We ran DFT-PBEsol on caesium peroxide [Immm] (+2% (100) biaxial strain) and found that its energy difference ΔE with respect to the unstrained lattice is 2.216 meV per atom and its half-trace of the in-plane stress tensor (compression negative) is 0.792 GPa.

When MgSnO2 [Imma] (+1% strain applied along the [010] axis) is calculated with DFT (LDA), the energy difference ΔE with respect to the unstrained lattice is 1.070 meV per atom and the uniaxial normal stress (compression negative) is 2.134 GPa.

We ran DFT-PBEsol on KTaO3 [Pm-3m] (-2.4% biaxial strain in the (001) plane) and found that its energy difference ΔE with respect to the unstrained lattice is 25.85 meV per atom and its half-trace of the in-plane stress tensor (compression negative) is -14.03 GPa.

When GaAl3N4 [P3m1] (+1.6% strain applied along the [0001] axis) is calculated with LAK, the energy difference ΔE with respect to the unstrained lattice is 3.155 meV per atom and the uniaxial normal stress (compression negative) is 6.044 GPa.

We ran optB88-vdW on NbNi9Al2 [P4/mmm] (-0.75% uniaxial strain along [100]) and found that its energy difference ΔE with respect to the unstrained lattice is 0.315 meV per atom and its uniaxial normal stress (compression negative) is -1.210 GPa.

We ran PET-OMat-S (machine-learned potential) on Li6Hf2O7 [C2/c] (-3% (001) biaxial strain) and found that its energy difference ΔE with respect to the unstrained lattice is 16.75 meV per atom and its half-trace of the in-plane stress tensor (compression negative) is -8.876 GPa.

When potassium tellurate(IV) [P-3] (-4.5% (0001) biaxial strain) is calculated with PET-OMat-S+D3(BJ) (machine-learned potential), the energy difference ΔE with respect to the unstrained lattice is 19.79 meV per atom and the half-trace of the in-plane stress tensor (compression negative) is -3.638 GPa.

When NaNbS2 [P6_3/mmc] (+3% (11-20) biaxial strain) is calculated with CHGNet 0.3.0 (machine-learned potential), the energy difference ΔE with respect to the unstrained lattice is 7.340 meV per atom and the half-trace of the in-plane stress tensor (compression negative) is 2.123 GPa.

When CdHg2ZnS4 [Cm] (+3% shear strain between [010] and [100]) is calculated with Stillinger-Weber (force field), the energy difference ΔE with respect to the unstrained lattice is 1.452 meV per atom and the τ is 0.654 GPa.

We ran PET-MAD-S 1.6 (machine-learned potential) on MgZnO2 [R3m] (-2% (10-10) biaxial strain) and found that its energy difference ΔE with respect to the unstrained lattice is 5.927 meV per atom and its half-trace of the in-plane stress tensor (compression negative) is -3.973 GPa.

When BeY3PS4 [P-43m] (-3% (001) biaxial strain) is calculated with PET-MAD-S 1.6 (machine-learned potential), the energy difference ΔE with respect to the unstrained lattice is 11.39 meV per atom and the half-trace of the in-plane stress tensor (compression negative) is -2.764 GPa.

When TaVH [Cm] (+0.5% (001) biaxial strain) is calculated with MACE-MPA-0 (machine-learned potential), the energy difference ΔE with respect to the unstrained lattice is 0.384 meV per atom and the half-trace of the in-plane stress tensor (compression negative) is 1.069 GPa.

We ran PET-OMat-S (machine-learned potential) on CsK3Hg4Sb4 [P2/m] (+1.5% uniaxial strain along [100]) and found that its energy difference ΔE with respect to the unstrained lattice is 1.264 meV per atom and its uniaxial normal stress (compression negative) is 0.714 GPa.

We ran rev-vdW-DF2 on Mo2SeTe3 [P3m1] (+1.6% uniaxial strain along [0001]) and found that its energy difference ΔE with respect to the unstrained lattice is 0.677 meV per atom and its uniaxial normal stress (compression negative) is 0.656 GPa.

When HfSeTe [P2/m] (+2.4% strain applied along the [100] axis) is calculated with MACE-MPA-0+D3(BJ) (machine-learned potential), the energy difference ΔE with respect to the unstrained lattice is 1.573 meV per atom and the uniaxial normal stress (compression negative) is 0.752 GPa.

When Pb2GeSiO8 [Cmm2] (+0.5% (010) biaxial strain) is calculated with DFT-PBEsol, the energy difference ΔE with respect to the unstrained lattice is 0.865 meV per atom and the half-trace of the in-plane stress tensor (compression negative) is 2.387 GPa.

When BaPbTi2O6 [I4mm] (+2% biaxial strain parallel to (110), zero out-of-plane strain) is calculated with SevenNet-0 (machine-learned potential), the energy difference ΔE with respect to the unstrained lattice is 5.240 meV per atom and the half-trace of the in-plane stress tensor (compression negative) is 2.765 GPa.

When silicon(IV) oxide [Fddd] (+1.2% strain applied along the [001] axis) is calculated with non-SCC DFTB (tight binding), the energy difference ΔE with respect to the unstrained lattice is 0.573 meV per atom and the uniaxial normal stress (compression negative) is 1.201 GPa.

We ran PET-OMat-S+D3(BJ) (machine-learned potential) on TiGeO4 [Cmmm] (+1.6% biaxial strain parallel to (001), zero out-of-plane strain) and found that its energy difference ΔE with respect to the unstrained lattice is 6.780 meV per atom and its half-trace of the in-plane stress tensor (compression negative) is 6.431 GPa.

When gamma-silver monoiodide (-3% (001) biaxial strain) is calculated with PET-OMAD-S (machine-learned potential), the energy difference ΔE with respect to the unstrained lattice is 2.756 meV per atom and the half-trace of the in-plane stress tensor (compression negative) is -0.451 GPa.

When Mg2TiSiO6 [R3] (+1.6% (10-10) biaxial strain) is calculated with PET-MAD-S 1.6 (machine-learned potential), the energy difference ΔE with respect to the unstrained lattice is 5.422 meV per atom and the half-trace of the in-plane stress tensor (compression negative) is 5.534 GPa.

When BaSrZr2O6 [Pmm2] (+0.75% (001) biaxial strain) is calculated with rigid-ion Morse (force field) (remark: doubtful), the energy difference ΔE with respect to the unstrained lattice is 2.154 meV per atom and the half-trace of the in-plane stress tensor (compression negative) is 3.087 GPa.

When LiAg [P3m1] (+1% strain applied along the [11-20] axis) is calculated with WC (remark: doubtful), the energy difference ΔE with respect to the unstrained lattice is 0.051 meV per atom.

We ran DFT-PBE on CsO3Cl [Pmn2_1] (+1.5% (100) biaxial strain) and found that its energy difference ΔE with respect to the unstrained lattice is 0.022 meV per atom and its half-trace of the in-plane stress tensor (compression negative) is 0.191 GPa.